Calculated properties

Within r²SCAN, the (11-20) facet of RuPt in P-6m2 (thickness t = 8.2 Å) is found to have a surface energy of 2.4 J/m².
Within PBE, the (11-20) facet of Ga₅Sb₄Bi in R3m (thickness t = 4.4 Å) is found to have a surface energy of 0.3 J/m².
Within PBEsol, the (100) facet of MgAs₂O₆ in P4₂/mnm (thickness t = 6.7 Å) is found to have a surface energy of 0.6 J/m².
Within LDA, the (100) facet of ordered NiGe₀.₅Si₀.₅ in Pmn2₁ (thickness t = 10.1 Å) (remark: doubtful: it includes the strain energy of another functional's geometry) is found to have a surface energy of 2.1 J/m².
The (001) facet of Ti₂Cu in I4/mmm (thickness t = 10.6 Å) was studied in MACE-MPA-0 (machine-learned potential), where its surface energy equals 2.2 J/m².
Within LAK, the (010) facet of GaAl₂Sb₃ in Imm2 (thickness t = 19.6 Å) (remark: doubtful: it includes the strain energy of another functional's geometry) is found to have a surface energy of 0.7 J/m².
The (110) facet of body-centered tetragonal indium (thickness t = 12.2 Å) was studied in PET-OMat-S (machine-learned potential), where its surface energy equals 0.3 J/m². Measurements on In (I4/mmm) find a mean surface energy of 0.6 J/m².
The (010) facet of Ga₄PAsSb₂ in Cm (thickness t = 6.2 Å) was studied in rSCAN (remark: doubtful: it includes the strain energy of another functional's geometry), where its surface energy equals 0.6 J/m².
The (110) facet of B2 CoFe in Pm-3m (thickness t = 6.0 Å) was studied in PBE, where its surface energy equals 2.3 J/m².
Within PBEsol, the (010) facet of ordered Ta₀.₅Nb₀.₅P in Pmm2 (thickness t = 11.6 Å) is found to have a surface energy of 3.0 J/m².
The (110) facet of Heusler CrFe₂Al (thickness t = 4.0 Å) was studied in PBE (remark: doubtful: it includes the strain energy of another functional's geometry), where its surface energy equals 2.3 J/m².
The (001) surface of FeB-type TiSi in Pnma (9.9 Å film) was studied in RPBE (remark: doubtful: it includes the strain energy of another functional's geometry), where its surface energy equals 2.2 J/m².